ThCr2Si2-type Ru₂BaAs₂; DFT-LDA; average DOS within approximately ±0.4 eV of the Fermi level 0.423 states/eV per atom
TiAl3N4 (space group I4/mmm); HSE06 hybrid DFT; average DOS within approximately ±0.4 eV of the Fermi level 0.218 states/eV per atom
MgZnSe2 (space group Cm), neutral Mg-on-Zn antisite (site 3 of 3), 24-atom cell; r2SCAN meta-GGA; mean outward displacement of first-shell atoms from the defect site 0.076 Å; largest displacement of a host atom 0.093 Å
strontium lutetium oxide Sr₃Lu₄O₉ (space group R3), zirconium substitutional on lutetium (Zr_Lu) (site 3 of 4), substituted fraction x = 1/8; r2SCAN meta-GGA; ΔE_sub 1.10 eV
Hf-Ru-Rh-In compound HfRuRhIn (space group F4̄3m), neutral hafnium vacancy defect (Vac_Hf), 32-atom supercell, elemental reference states; PET-OMAD-S (machine-learned potential); energy of formation 4.30 eV
Pd-Sn compound Pd₂Sn (space group Pnma); PET-OMat-S (machine-learned potential); formation enthalpy -0.54 eV atom⁻¹
GaInBSb₃ (space group Imm2); PET-MAD-S 1.6 (machine-learned potential); ΘD (elastic) 255.8 K
V-Au-Cu compound VAu₆Cu (space group Pmmm), silver substitutional on copper (Ag_Cu), substituted fraction x = 1/4; HSE06 hybrid DFT; average DOS within approximately ±0.4 eV of the Fermi level 0.322 states/eV per atom; total spin moment ms of the cell 0.000 μB; largest local spin magnetic moment μ_spin 2.622 μB
cadmium zinc tungsten oxide Cd₂ZnWO₆ (space group P2₁/c); GW (G₀W₀@PBEsol); theoretical widest band gap in the vicinity of the Fermi level 3.536 eV; theoretical energy of the lowest unoccupied state relative to the highest occupied state 3.536 eV
Zr-Ru-Pd compound Zr₆Ru₅Pd (space group Immm); PET-MAD-S 1.6 (machine-learned potential) (remark: without LO-TO splitting); highest optical phonon frequency at Γ 220 cm-1
Ba-Ca-Pd compound BaCa₃Pd (space group I4mm), neutral calcium vacancy defect (Vac_Ca) (5-fold site), 25-atom supercell, elemental reference states; r2SCAN+D3(BJ)-ATM; energy of formation 1.01 eV
Hg₂Al₁₀NbTaTi₂ (space group Pmm2), two solute atoms far from each other; r2SCAN meta-GGA; minimum Hg–Hg separation 6.794 Å
Ti3W2Zn, (110) film, about 9 Å thick; HSE06 hybrid DFT; electron work function 4.81 eV
Mn-Au-Cu-Al compound MnAuCuAl (space group F4̄3m), (110) surface plane, film 8.6 angstroms in thickness; r2SCAN meta-GGA (remark: doubtful); electron work function 4.58 eV
calcium indium oxide Ca₇In₃O₂ (space group Cmmm); DFT-LDA; average DOS within approximately ±0.4 eV of the Fermi level 0.362 states/eV per atom
MnSr₂Si₂O₇ melilite, neutral oxygen vacancy defect (Vac_O) (site 1 of 3), 48-atom supercell; PBEsol+DMFT; largest long-lived d-shell local moment in the paramagnetic state 4.840 μB; largest instantaneous d-shell magnetic moment 4.856 μB